We ran SOGGA on HfNi3 (space group Pm-3m) and found that its volume is 12.3 Å³/atom.